Formula, Symmetry, System, Functional, Remark, Electron affinity [eV]
Ag₂CdSeSiTe₃, "Cm, #8", "(010)-oriented surface, 4.4 Å thick film", HSE, -, 3.15
WSTe, Pm, "sheet, 1 layer", r²SCAN, -, 3.76
CdHg4Se2Te3, I-4m2, "(100) surface, 4.5 Å film", HSEsol, -, 3.91
I₂Mg₂Se, -, "Te dopant on a Se site in a sheet, 1 in every 7 substituted", vdW-DF2, -, 3.91
MgCd3S3Se, P3m1, "(11-20) surface, 6.2 Å film", LDA, -, 4.13
potassium peroxide, "Cmce, #64", "(110)-oriented surface, 7.2 Å thick film", LDA, -, 1.23
O₆Os₂Sr, "P3̄1m, #162", "(101̄1)-oriented surface, 3.4 Å thick film", r²SCAN, -, 4.27
ilmenite-type O₃SnTi, "R3̄, #148", "nanosheet, thickness 1 layer", LDA, -, 3.42
AgAsO3, R-3, "(11-20) surface, 9.8 Å film", GGA-PBEsol, -, 5.36
Ga₂HgPo₄, "I4̄2m, #121", "(101)-oriented surface, 5.5 Å thick film", HISS+SOC, -, 3.64
iron(II) fluoride, "Pbcn, #60", "(010)-oriented surface, 11.5 Å thick film", BEEF-vdW, not the ground state, 5.30
Mo₃S₂Se₃Te, "Cm, #8", "nanosheet, thickness 1 layer", SG4, doubtful, 3.47
Ba₂SnTe₃, "C2/c, #15", "(001)-oriented surface, 13.6 Å thick film", HISS, -, 2.05
ordered PbS₀.₅Se₀.₅, "I4₁/amd, #141", "(110)-oriented surface, 8.5 Å thick film", HSE, -, 3.16
Br₅In₂K₃, "I4/mmm, #139", "(110)-oriented surface, 13.0 Å thick film", r²SCAN, -, 2.03
CdPb₃SSe₃, "Cm, #8", "(010)-oriented surface, 6.3 Å thick film", HLE16, -, 4.48